First-principles data

According to HSE06, the P-Ga pair (P_Si–Ga_Si) in Si (remark: shallow levels aren't counted) has a stable charge state for all Fermi levels in the gap of 0 e.